First-principles data

amorphous SiO2 with 4.1 OH per nm², WF6 adsorbed on a full inhibitor layer of acetic acid (bound by AcOH + OH* → C2H3O2* + H2O; 3.4 per nm²), 1.45 nm² cell by transition-state theory on HSE06-D3(BJ)//r2SCAN+rVV10 (remark: not checked against measurements; one patch of a glass that a learned potential made; the slab has a lower form; with estimated vibrations) => log10 of the rate coefficient for molecular desorption in s⁻¹ at 250 °C 12.5
OH-terminated amorphous Ta₂O₅ (4.7 OH nm⁻²), tricarbonyl(trimethylenemethane)ruthenium adsorbed on a full inhibitor layer of aniline (bound by aniline + OH* → C6H6N* + H2O; 3.9 per nm²), cell footprint 1.27 nm² by ωB97M-V//r2SCAN+rVV10 (remark: not checked against measurements; one patch of a glass that a learned potential made; the slab has a lower form) => molecular adsorption energy (negative if bound) -0.63 eV
wurtzite-type GaN with scandium on 25% of the cation sites, segregated to every second (0001) plane, Ga₃₆Sc₁₂N₄₈ periodic cell, no epitaxial constraint, relaxed lattice by r2SCAN+rVV10 (remark: not checked against measurements) => longitudinal bulk acoustic wave velocity along the c axis, open circuit 7.55 km/s
cubic metallic rhodium (Fm-3m, No. 225), solute Hf atoms by optB86b-vdW on r2SCAN geometries (remark: the same calculation in r2SCAN missed its lab check on differences between solutes) => equilibrium activation energy for diffusion by the vacancy mechanism, relative to its most stable site 3.73 eV
clean W(110), reaction HfI4 → HfI3* + I* at a full inhibitor layer of (dimethylamino)trimethylsilane (bound by SiMe3(NMe2) → SiC5H14N* + ½ H2; 2.0 per nm²), cell footprint 1.48 nm² by optB88-vdW//r2SCAN+rVV10 (remark: not checked against measurements; the inhibitors move aside, over an unknown barrier) => final-state energy with products adsorbed, relative to reactants at infinite separation -1.44 eV
gaseous RhHCl3I by r2SCAN-D4//ωB97X-D3(BJ) (remark: the singlet is spin-contaminated, so the true gap may be twice this; a species has a lower, rearranged form) => singlet–triplet splitting E(S) − E(T) 3.7 kJ mol⁻¹
scission of chemisorbed CH₃CHO into adsorbed CH₃CO and adsorbed H on CsCl-type RuSi(110) with Ru/Si termination by r2SCAN+rVV10//rev-vdW-DF2 (remark: not checked against measurements) => Δ_rE for separately adsorbed species -0.18 eV
Ni(Me-amd)2 adsorbed on Al/Ni-terminated NiAl(110) precovered with 4.9 CN per nm², 1.64 nm² cell, Me-amd: N,N'-dimethylacetamidinate by RPBE//rev-vdW-DF2 (remark: the same calculation in rev-vdW-DF2 missed its lab check on clean surfaces) => binding energy to the surface (negative if bound) 0.30 eV